Simulation summary

We ran HISS+SOC on ordered In0.75Al0.25As0.5Sb0.5 (11-20) (P3m1) (10.9 Å thick film) and found that its calculated VBM–CBM gap is 1.43 eV. When Ba3AuAg3 (C2/m) is calculated with PBEsol, the calculated VBM–CBM gap is 0.00 eV. When Nb2Ni (P4/nmm) is calculated with PBEsol, the calculated VBM–CBM gap is 0.00 eV. When V4AgGaC2 (11-20) (P-6m2) (4.3 Å thick film) is calculated with HSE12, the calculated VBM–CBM gap is 0.00 eV. We ran PBEsol on AgAl6 (C2/m) and found that its calculated VBM–CBM gap is 0.00 eV. When a (001)-oriented slab of La8PdSn2 (~13 Å thick, indexed on the ordered crystal's axes, outermost La replaced by Lu) is calculated with PBEsol, the calculated VBM–CBM gap is 0.00 eV. We ran CAM-B3LYP on Pb2Sn2SeS3 (Cmmm) and found that its calculated VBM–CBM gap is 2.41 eV. We ran WC on Ag4Al3 (Immm) and found that its calculated VBM–CBM gap is 0.00 eV. When Ca2GeP2 (100) (Cmc21) (5.7 Å thick film) is calculated with HSE06, the calculated VBM–CBM gap is 0.00 eV. We ran HSE06 on AuTlS2 (100) (P4/mbm) (3.7 Å thick film) and found that its calculated VBM–CBM gap is 1.17 eV. When NaTl2CrCl6 (P-3m1) is calculated with vdW-DF, the calculated VBM–CBM gap is 1.92 eV. When BaPbCu2Te4 (Imma) is calculated with PBEsol, the calculated VBM–CBM gap is 0.00 eV. When a two-dimensional crystal of C2N2H5Cl (Cmc21) (layer number N = 1) is calculated with GW (G₀W₀@r2SCAN) (remark: doubtful), the calculated VBM–CBM gap is 9.72 eV. We ran rMS-RPBEl on Rb2Te5 (110) (C2/m) (6.7 Å thick film) and found that its calculated VBM–CBM gap is 1.34 eV. We ran HSEsol on PdNi4Cu4 (I4/mmm) and found that its calculated VBM–CBM gap is 0.00 eV. When Li2PdI6 (P-31m) is calculated with HSE06+D3, the calculated VBM–CBM gap is 1.37 eV. When diarsenic triselenide (P-3m1) is calculated with HISS, the calculated VBM–CBM gap is 1.18 eV. Experimentally, As2Se3 (amorphous) has an optical gap of 1.8 eV (approximate). When a two-dimensional crystal of ordered Hf0.8Zr0.2Se2 (C2/m) (layer number N = 1) is calculated with HSE06+D3, the calculated VBM–CBM gap is 1.27 eV. We ran r²SCAN on MoRh2Al (110) (P4/mmm) (4.0 Å thick film) and found that its calculated VBM–CBM gap is 0.00 eV. When Zr2Nb2C3 (C2/m) is calculated with PBEsol, the calculated VBM–CBM gap is 0.00 eV. When Fe4ZnGa (110) (C2/m) (3.5 Å thick film) is calculated with r²SCAN, the calculated VBM–CBM gap is 0.00 eV. When Ti6Ga2O (111) (Fm-3m) (4.6 Å thick film) is calculated with HSE06, the calculated VBM–CBM gap is 0.00 eV. When La2AlSi (010) (Pmc21) (6.1 Å thick film) is calculated with HSE06, the calculated VBM–CBM gap is 0.00 eV. When ordered Hg0.4Zn0.6Se0.6Te0.4 (11-20) (R3m) (8.5 Å thick film) is calculated with PBEsol, the calculated VBM–CBM gap is 1.11 eV.